Computed values

Formula	Symmetry	Case	Functional	Density of states within about 0.4 eV of the Fermi level [states/eV per atom]
Mg₂Hg	Pnma	neutral missing Mg atom (site 1 of 2), 24-atom cell	GGA-PBEsol	0.325
PdAu₂Cu₅	P4/mmm	-	r2SCAN meta-GGA	0.265
Nb₅Se₄	I4/m	neutral antisite Nb on the Se sublattice, 27-atom cell	LAK	0.483
W3MoTe3Se5	Pm	-	GGA-PBE	0.278